{"compound": "orthorhombic Mg7SiN6", "space_group": "Ibam", "method": "DFT-PBEsol", "remark": "doubtful: it includes the strain energy of another functional's geometry", "E_form [eV per atom]": -0.9}
{"compound": "Y3NiPd2Al3", "space_group": "P-6", "method": "DFT-r2SCAN", "remark": "doubtful: it includes the strain energy of another functional's geometry", "energy of mixing ΔE_mix (reference states: YPdAl and YNiAl, both in space group P-62m) [meV per atom]": 14.92}
{"compound": "α-gallia", "system": "(0001) surface, 4.5 Å slab", "method": "rSCAN", "remark": "doubtful: it includes the strain energy of another functional's geometry", "specific surface energy [J/m2]": 1.6}
{"compound": "rhombohedral RbGdSe2", "space_group": "R-3m", "system": "(11-20) surface, 8.4 Å slab", "method": "DFT-PBEsol", "average nearest-neighbor distance [Å]": 2.918, "distance between the top and bottom atomic planes of the slab [Å]": 6.783, "shortest interatomic distance [Å]": 2.718}
{"compound": "hcp cobalt", "space_group": "P63/mmc", "system": "(10-10) surface, 10.6 Å slab", "method": "DFT-PBEsol", "average nearest-neighbor distance [Å]": 2.413, "distance between the top and bottom atomic planes of the slab [Å]": 9.060, "shortest interatomic distance [Å]": 2.391}
{"compound": "B1 cesium fluoride", "system": "K at the Cs position, on 1 of 16 sublattice sites", "method": "DFT-PBEsol", "calculated largest spacing between adjacent energy levels near the Fermi level [eV]": 5.353, "calculated energy gap between occupied and unoccupied states [eV]": 5.353, "expt.": "undoped CsF (Fm-3m): band gap = 10.0 eV"}
{"compound": "Ta3B2", "space_group": "P4/mbm", "method": "DFT-PBE", "volume per atom [Å^3/atom]": 13}
{"compound": "orthorhombic ScMnNi2P2", "space_group": "Pmc21", "method": "PET-OMat-S (machine-learned potential)", "E_form [eV per atom]": -0.8}
{"compound": "CoFe", "system": "slab cut parallel to the (001) plane, parent-cubic {110} orientation, thickness of about 8 Å, with replacement of the outermost iron by ruthenium", "method": "DFT-PBEsol", "calculated band gap [eV]": 0.0}
{"compound": "monoclinic ordered InSe0.75S0.25", "space_group": "Cm", "system": "two-dimensional structure, 1 layer thick", "method": "PBE+D3", "remark": "doubtful", "CBM depth below vacuum [eV]": 4.4}
{"compound": "FePtNi", "space_group": "P3m1", "system": "Cu substituting for Pt, 11.1% Cu", "method": "DFT-PBE", "DOS near EF (about ±0.4 eV) [states/eV per atom]": 0.928, "spin polarisation of the electronic states near the Fermi level [%]": -53.65, "total spin moment ms of the cell [μB]": 33.78, "maximum spin magnetic moment on a single atom [μB]": 2.857}
{"compound": "PdNi4", "space_group": "C2/m", "system": "(001) surface, 10.6 Å film", "method": "DFT (LDA)", "DOS near EF (about ±0.2 eV) [states/eV per atom]": 1.877, "spin polarisation of the electronic states near the Fermi level [%]": -80.80, "maximum spin magnetic moment on a single atom [μB]": 0.768}